Formula  Symmetry  Case  Theory  Remark  Result
AlAgIrNb  P4_2/mmc  -  GGA-PBEsol  -  R at 589 nm 48.12 %; n at 589 nm 3.308; optical constant k at λ = 589 nm 2.636; n at 193 nm 1.774; optical constant k at λ = 193 nm 2.518
NiCoCaGe2  P4_2/mmc  -  GGA-PBEsol  -  R at 589 nm 45.53 %; n at 589 nm 2.589; optical constant k at λ = 589 nm 2.476; n at 193 nm 1.707; optical constant k at λ = 193 nm 1.894; lowest zone-center optical phonon frequency (negative if imaginary) 82.76 cm-1
CdNi6Ta  P4/mmm  -3% biaxial (001) strain at constant perpendicular cell length  BEEF-vdW  -  R at 589 nm 62.69 %; n at 589 nm 2.896; optical constant k at λ = 589 nm 3.983; n at 193 nm 1.147; optical constant k at λ = 193 nm 1.961
NiV7  I4/mmm  -  BEEF-vdW  -  R at 589 nm 58.62 %; n at 589 nm 2.746; optical constant k at λ = 589 nm 3.537; n at 193 nm 1.060; optical constant k at λ = 193 nm 1.992
Ge7Si2C3  P3m1  -  LAK  -  R at 589 nm 29.86 %; n at 589 nm 3.393; optical constant k at λ = 589 nm 0.226; n at 193 nm 1.791; optical constant k at λ = 193 nm 2.840
Sn3InPt4La2  P-4m2  -  TASK  -  R at 589 nm 48.63 %; n at 589 nm 2.200; optical constant k at λ = 589 nm 2.625; n at 193 nm 1.659; optical constant k at λ = 193 nm 1.854
Au5Sn  R32  -  MS-PBEl  -  R at 589 nm 69.08 %; n at 589 nm 1.780; optical constant k at λ = 589 nm 3.911; n at 193 nm 1.613; optical constant k at λ = 193 nm 1.738
MoW4Nb3  P4/mmm  -1% [110] uniaxial strain  GGA-PBEsol  -  R at 589 nm 58.87 %; n at 589 nm 3.473; optical constant k at λ = 589 nm 3.710; n at 193 nm 0.978; optical constant k at λ = 193 nm 3.179
Al5Ni4Ti  P4/mmm  -1% (001) biaxial strain  r²SCAN  -  R at 589 nm 51.72 %; n at 589 nm 2.404; optical constant k at λ = 589 nm 2.886; n at 193 nm 1.757; optical constant k at λ = 193 nm 2.309
FeCaSrGeO6  F-43m  -  r²SCAN  -  R at 589 nm 29.22 %; n at 589 nm 2.561; optical constant k at λ = 589 nm 1.339; n at 193 nm 1.898; optical constant k at λ = 193 nm 0.553
ZrNbCN  Pmma  +1% biaxial strain in the (001) plane, other dimensions held  r²SCAN  -  R at 589 nm 40.01 %; n at 589 nm 2.351; optical constant k at λ = 589 nm 2.108; n at 193 nm 2.247; optical constant k at λ = 193 nm 2.317
GeSiO3  Pm-3m  -  HSE06+BSE  -  R at 589 nm 21.44 %; n at 589 nm 2.725
LaGaO3 (lanthanum gallate)  Pm-3m  -  HSE06+BSE  -  R at 589 nm 14.37 %; n at 589 nm 2.221
IrCrTe  Cmcm  -  SCAN+rVV10  -  R at 589 nm 52.91 %; n at 589 nm 5.177; optical constant k at λ = 589 nm 2.412; n at 193 nm 1.551; optical constant k at λ = 193 nm 2.001
In4HfSc  F-43m  -  AM05  -  R at 589 nm 65.32 %; n at 589 nm 3.598; optical constant k at λ = 589 nm 4.512; n at 193 nm 0.562; optical constant k at λ = 193 nm 2.393
Ti3NbAl2N2  P3m1  -  r²SCAN  -  R at 589 nm 44.75 %; n at 589 nm 3.612; optical constant k at λ = 589 nm 2.209; n at 193 nm 1.715; optical constant k at λ = 193 nm 2.593
PdTiGe  Pnma  -  TPSS  -  R at 589 nm 54.76 %; n at 589 nm 3.299; optical constant k at λ = 589 nm 3.269; n at 193 nm 1.535; optical constant k at λ = 193 nm 1.950
MoMn5Si2  P-4m2  -  GGA-PBEsol  -  R at 589 nm 56.12 %; n at 589 nm 3.840; optical constant k at λ = 589 nm 3.402; n at 193 nm 1.561; optical constant k at λ = 193 nm 2.079
LiAsO2  P4/nmm  -  r2SCAN+D3(BJ)  -  R at 589 nm 26.56 %; n at 589 nm 3.006; optical constant k at λ = 589 nm 0.571; n at 193 nm 1.420; optical constant k at λ = 193 nm 1.052
Ir2TaMg  Fm-3m  -  DFT-LDA  -  R at 589 nm 45.56 %; n at 589 nm 3.449; optical constant k at λ = 589 nm 2.356; n at 193 nm 1.438; optical constant k at λ = 193 nm 2.373
Pd4Ge  P4/nbm  -  GGA-PBEsol  -  R at 589 nm 56.08 %; n at 589 nm 2.268; optical constant k at λ = 589 nm 3.158; n at 193 nm 1.323; optical constant k at λ = 193 nm 1.617
A15 Nb3Si  -  -2.4% (111) biaxial strain  vdW-DF2  -  R at 589 nm 58.38 %; n at 589 nm 3.923; optical constant k at λ = 589 nm 3.670; n at 193 nm 1.838; optical constant k at λ = 193 nm 2.721
TiSnSe4  P-42c  -  r²SCAN  -  R at 589 nm 31.47 %; n at 589 nm 3.394; optical constant k at λ = 589 nm 0.709; n at 193 nm 1.742; optical constant k at λ = 193 nm 1.335
Pb2FeTaO6 (lead iron tantalate)  P4/mmm  -1.2% (110) biaxial strain  OFR2  not the ground state  R at 589 nm 24.11 %; n at 589 nm 2.914; optical constant k at λ = 589 nm 0.196; n at 193 nm 1.979; optical constant k at λ = 193 nm 1.893
ZrTa2Ti3Ge2Si  Amm2  -  GGA-PBEsol  -  R at 589 nm 56.83 %; n at 589 nm 2.714; n at 193 nm 2.095; optical constant k at λ = 193 nm 2.215
α-AuTi  -  -1.5% (110) biaxial strain  GGA-PBEsol  -  R at 589 nm 56.98 %; n at 589 nm 3.697; optical constant k at λ = 589 nm 3.509; n at 193 nm 1.188; optical constant k at λ = 193 nm 2.375
MgZnSiAl2  I4mm  +3% [110] uniaxial strain  GGA-PBEsol  -  R at 589 nm 69.20 %; n at 589 nm 5.220; optical constant k at λ = 589 nm 5.394; n at 193 nm 0.295; optical constant k at λ = 193 nm 2.117
HNiS2  Pmn21  on the lattice of HRhS2  r2SCAN+D3(BJ)  -  R at 589 nm 37.78 %; n at 589 nm 2.550; optical constant k at λ = 589 nm 1.947; n at 193 nm 1.664; optical constant k at λ = 193 nm 0.753
MoVTi2S8  Pmm2  -  SCAN  -  R at 589 nm 35.77 %; n at 589 nm 3.639; n at 193 nm 1.373; optical constant k at λ = 193 nm 2.044
Ga2CoHf6  P-62m  12 GPa  GGA-PBEsol  -  R at 589 nm 52.12 %; n at 589 nm 3.495; optical constant k at λ = 589 nm 2.998; n at 193 nm 1.571; optical constant k at λ = 193 nm 2.366
AlGa3In4As8  P-4m2  -  GGA-PBEsol  doubtful  R at 589 nm 41.04 %; n at 589 nm 4.217; optical constant k at λ = 589 nm 1.180; n at 193 nm 0.928
Cu4HgS5  I-4  -  r²SCAN  -  R at 589 nm 65.12 %; n at 589 nm 0.340; optical constant k at λ = 589 nm 1.450; n at 193 nm 2.516; optical constant k at λ = 193 nm 2.046